DFT results

Ce2CoNiN (space group P4/mmm) by LDA → electronic density of states near the Fermi level (within about 0.2 eV) 2.367 states/eV per atom, maximum local spin moment 0.000 μ_B
Ca<sub>2</sub>RuBiO<sub>6</sub> (space group C2/m, No. 12) by MS-B86bl → electronic density of states near the Fermi level (within about 0.2 eV) 0.056 states/eV per atom, spin polarization near the Fermi level 73.97 %, maximum local spin moment 1.997 μ_B
InBPAs (space group R3m, No. 160), lattice fixed to that of GaBPAs by PBEsol → electronic density of states near the Fermi level (within about 0.2 eV) 0.266 states/eV per atom, ⟨v<sub>F</sub>⟩ 4.414 10⁵ m/s
AlNb<sub>2</sub>Mo (space group Immm, No. 71) by r²SCAN → electronic density of states near the Fermi level (within about 0.2 eV) 0.771 states/eV per atom, ⟨v<sub>F</sub>⟩ 3.197 10⁵ m/s, isotropic shear modulus μ (Hill approximation) 66.47 GPa, Hill-averaged Young's modulus 177.3 GPa, ν<sub>H</sub> 0.334, longitudinal sound velocity v<sub>l</sub> (polycrystalline) 5.916 km s⁻¹
In<sub>3</sub>B<sub>2</sub>NAs<sub>4</sub> (space group Imm2, No. 44) by PBEsol → electronic density of states near the Fermi level (within about 0.2 eV) 0.185 states/eV per atom
Sc<sub>5</sub>RuPd<sub>4</sub> (space group P4/mmm, No. 123) by r2SCAN+SOC → electronic density of states near the Fermi level (within about 0.2 eV) 0.483 states/eV per atom
GaB<sub>2</sub>As<sub>2</sub>Sb (space group Imm2, No. 44), +0.5% biaxial strain parallel to (100) by mTASK → electronic density of states near the Fermi level (within about 0.2 eV) 0.046 states/eV per atom
Cr3Ir (space group Pm-3n) by SCAN (remark: doubtful: the average over energy may be far from the value at the Fermi level itself, and can even change the other way) → electronic density of states near the Fermi level (within about 0.2 eV) 1.236 states/eV per atom
Bi2SbS2 (space group C2/m), +1.5% biaxial strain in the (001) plane by PBEsol → electronic density of states near the Fermi level (within about 0.2 eV) 0.079 states/eV per atom, E<sub>strained</sub> − E<sub>unstrained</sub> 1.693 meV per atom, mean in-plane stress σ<sub>∥</sub> (positive = tensile) 0.767 GPa
HfTaVN<sub>3</sub> (space group P3m1, No. 156), lattice fixed to that of HfTaNbN<sub>3</sub> by PBEsol → electronic density of states near the Fermi level (within about 0.2 eV) 0.613 states/eV per atom
Ir<sub>7</sub>Ni (space group Fm-3m, No. 225), +1.5% uniaxial deformation along [110] by PBEsol → electronic density of states near the Fermi level (within about 0.2 eV) 1.119 states/eV per atom, spin polarization near the Fermi level 1.78 %, maximum local spin moment 0.870 μ_B, E<sub>strained</sub> − E<sub>unstrained</sub> 5.070 meV per atom, uniaxial stress (+ tensile, − compressive) 7.757 GPa
UCoP2 (space group P4/nmm) by MGGAC → electronic density of states near the Fermi level (within about 0.2 eV) 0.658 states/eV per atom, spin polarization near the Fermi level 68.57 %, maximum local spin moment 1.860 μ_B
Pd2S3 (space group R-3m) by vdW-DF3-opt1 → electronic density of states near the Fermi level (within about 0.2 eV) 0.552 states/eV per atom
NbRh<sub>2</sub>Co (space group P4/mmm, No. 123) by LDA → electronic density of states near the Fermi level (within about 0.2 eV) 0.717 states/eV per atom, ⟨v<sub>F</sub>⟩ 4.026 10⁵ m/s
Al<sub>4</sub>MnCu (space group P4/mmm, No. 123), lattice fixed to that of Ti<sub>4</sub>MnCu by optB86b-vdW → electronic density of states near the Fermi level (within about 0.2 eV) 0.637 states/eV per atom, spin polarization near the Fermi level -33.11 %, maximum local spin moment 1.590 μ_B
TiCo<sub>2</sub>IrSi<sub>5</sub> (space group P3m1, No. 156), +0.5% biaxial strain parallel to (0001) by HSE06 → electronic density of states near the Fermi level (within about 0.2 eV) 0.342 states/eV per atom
V<sub>3</sub>In (space group P6<sub>3</sub>/mmc, No. 194) by r2SCAN+rVV10 (remark: doubtful: the average over energy may be far from the value at the Fermi level itself, and can even change the other way) → electronic density of states near the Fermi level (within about 0.2 eV) 1.264 states/eV per atom
Ag<sub>7</sub>Ni<sub>2</sub> (space group I4/mmm, No. 139), initial space group I4/mmm by WC → electronic density of states near the Fermi level (within about 0.2 eV) 0.603 states/eV per atom
Sc<sub>4</sub>AuNi<sub>2</sub>Zn (space group R-3m, No. 166) by r²SCAN → electronic density of states near the Fermi level (within about 0.2 eV) 0.708 states/eV per atom
LiPt<sub>4</sub>Ni<sub>2</sub>Pd<sub>2</sub> (space group Imm2, No. 44) by HSE06 → electronic density of states near the Fermi level (within about 0.2 eV) 0.363 states/eV per atom, spin polarization near the Fermi level -7.36 %, maximum local spin moment 1.461 μ_B
LaCuAl (space group P-6m2, No. 187) by MS-PBEl → electronic density of states near the Fermi level (within about 0.2 eV) 1.025 states/eV per atom, ⟨v<sub>F</sub>⟩ 2.925 10⁵ m/s
PdNiCuSn (space group Pmmm), +1.2% shear strain between [001] and [010] by PBEsol → electronic density of states near the Fermi level (within about 0.2 eV) 0.434 states/eV per atom, ⟨v<sub>F</sub>⟩ 5.852 10⁵ m/s, E<sub>strained</sub> − E<sub>unstrained</sub> 0.341 meV per atom, shear stress τ 0.695 GPa
HfTi<sub>3</sub>C<sub>3</sub>Si (space group R3m, No. 160), +0.5% uniaxial deformation along [0001] by SOGGA → electronic density of states near the Fermi level (within about 0.2 eV) 0.299 states/eV per atom
Ca2Zn5Al2 (space group P4/mmm), on the lattice of Ca2Ag5Al2 by optPBE-vdW (remark: doubtful) → electronic density of states near the Fermi level (within about 0.2 eV) 0.436 states/eV per atom
Al<sub>3</sub>Ag<sub>2</sub>Cu<sub>2</sub> (space group I4mm, No. 107) by r²SCAN → electronic density of states near the Fermi level (within about 0.2 eV) 0.281 states/eV per atom
VC (space group P-6m2, No. 187) by WC → electronic density of states near the Fermi level (within about 0.2 eV) 0.914 states/eV per atom, ⟨v<sub>F</sub>⟩ 2.503 10⁵ m/s, spin polarization near the Fermi level -10.68 %, maximum local spin moment 0.422 μ_B
Sc<sub>2</sub>TiInO<sub>6</sub> (space group R3, No. 146), pressure: 2 GPa by PBEsol → electronic density of states near the Fermi level (within about 0.2 eV) 0.415 states/eV per atom, spin polarization near the Fermi level 71.74 %, maximum local spin moment 0.638 μ_B
Sn<sub>2</sub>Si<sub>2</sub>CGe<sub>3</sub> (space group Cmm2, No. 35) by revTPSS → electronic density of states near the Fermi level (within about 0.2 eV) 0.162 states/eV per atom
Ni<sub>2</sub>CuTi<sub>5</sub> (space group Imm2, No. 44), lattice fixed to that of Ni<sub>2</sub>CuAl<sub>5</sub> by HSE03 → electronic density of states near the Fermi level (within about 0.2 eV) 0.802 states/eV per atom
HfZrPt<sub>2</sub>Pd<sub>4</sub> (space group P4/mmm, No. 123), -0.8% biaxial strain parallel to (110) by PBEsol (remark: doubtful: the average over energy may be far from the value at the Fermi level itself, and can even change the other way) → electronic density of states near the Fermi level (within about 0.2 eV) 0.238 states/eV per atom
W<sub>2</sub>CrMn (space group Fm-3m, No. 225), lattice fixed to that of V<sub>2</sub>CrMn by r²SCAN → electronic density of states near the Fermi level (within about 0.2 eV) 0.655 states/eV per atom, ⟨v<sub>F</sub>⟩ 3.993 10⁵ m/s, isotropic shear modulus μ (Hill approximation) 189.6 GPa, Hill-averaged Young's modulus 504.0 GPa, C<sub>11</sub> 754.8 GPa, C<sub>12</sub> 359.2 GPa
Sc<sub>3</sub>CuZn<sub>2</sub>CdSi<sub>2</sub> (space group Amm2, No. 38) by BEEF-vdW → electronic density of states near the Fermi level (within about 0.2 eV) 0.320 states/eV per atom